Computed values

When a neutral Sr vacancy (13-fold site) in Sr2Au3Bi (space group Fmmm) (36-atom cell) is calculated with r2SCAN, the density of states within about 0.4 eV of the Fermi level is 0.241 states/eV per atom.
We ran r2SCAN on the (100) surface of LaCoAl (space group Pbcm, orthorhombic) (16.7 Å thick film) and found that its surface energy is 0.7 J/m2.
We ran vdW-DF2 on the (100) surface of Pd₂Cu₂InSn (space group I4mm, tetragonal) (3.8 Å thick film) and found that its calculated band gap is 0.0 eV.
We ran r2SCAN on LaIrRhSnP (space group P4/nmm) and found that its lattice constant a is 4.136 Å, its lattice constant c is 11.02 Å, its density is 10.29 g/cm³, its mean distance to the nearest neighbour is 2.588 Å and its shortest distance between two atoms is 2.287 Å.